* Ta2CS in No. 38, +2.4% equibiaxial strain in (001): revPBE (remark: doubtful: the average over energy may be far from the value at the Fermi level itself, and can even change the other way) density of states within about 0.4 eV of the Fermi level 0.317 states/eV per atom
* WMo3N4 in No. 187: DFT-PBEsol density of states within about 0.4 eV of the Fermi level 0.526 states/eV per atom, energy relative to the Fmm2 order 0.563 meV/atom
* Ti8C5 in No. 166: DFT-PBE density of states within about 0.4 eV of the Fermi level 0.492 states/eV per atom
* Hf2ZrNbO8 in No. 25: DFT-PBE (remark: doubtful) density of states within about 0.4 eV of the Fermi level 0.306 states/eV per atom